First-principles data

[r2SCAN+U+rVV10] CuAgLiBr4 (Imma, orthorhombic): occupation n_4d per Ag atom = 9.8, occupied Ag 4d band center relative to the Fermi level = -2.79 eV, occupation n_3d per Cu atom = 9.6, occupied Cu 3d band center relative to the Fermi level = -3.50 eV, occupation n_4p per Br atom = 5.5, occupied Br 4p band center relative to the Fermi level = -2.64 eV
[r2SCAN+U] Rb7DyFe6O34P8 (P-1, triclinic): occupation n_4p per Rb atom = 6.0, normalized first moment of the occupied Rb 4p projected density of states about the VBM = -9.29 eV, occupation n_5d per Dy atom = 1.2, normalized first moment of the occupied Dy 5d projected density of states about the VBM = -3.84 eV, occupation n_3d per Fe atom = 5.6, normalized first moment of the occupied Fe 3d projected density of states about the VBM = -5.62 eV
[DFT (r2SCAN)] Sc4Ir2Si (R-3m): unscreened free-electron (Drude) plasma energy = 2.58 eV, lowest of the three principal unscreened plasma energies = 2.47 eV, energy of the lowest-lying plasmon = 12.98 eV, solar absorptance α_s (opaque) = 50 %, T_vis of a 10 nm film = 28 %, spectral width of the indefinite-permittivity range = 0.00 eV
[r2SCAN + SOC] cadmium germanium nitride (CdGeN2) (I-42d, tetragonal): spin splitting of the valence band = 0.00 meV, conduction-electron spin splitting = 0.00 meV
[r2SCAN+rVV10] UCsO3Br (P2_1/m, monoclinic): mean net atomic charge of Cs from Bader analysis = 0.89 e, mean net atomic charge of U from Bader analysis = 2.95 e, mean net atomic charge of O from Bader analysis = -1.05 e, mean net atomic charge of Br from Bader analysis = -0.68 e
[DFT (r2SCAN)] Sc2AuIn (P4/mmm): N(E_F) with SOC = 0.66 per eV per atom
[r2SCAN+rVV10] EuCaI4 (P2/m, monoclinic): in-plane effective mass of holes = 19 m_0, valence-band density-of-states effective mass = 16 m_0, N_v at 300 K = 1.5e+21 cm⁻³, ΔE to next VB (same spin) = 0.00 eV, E_VBM − E_VBM(opposite spin) = 2.57 eV
[DFT (r2SCAN)] lithium monophosphide (LiP) (P2_12_12_1, orthorhombic): mean net atomic charge of Li from Bader analysis = 0.88 e, mean net atomic charge of P from Bader analysis = -0.88 e